Computed values

Rb3AuO2 (No. 167) | MACE-MPA-0+D3(BJ) (machine-learned potential) | bulk modulus: 29 GPa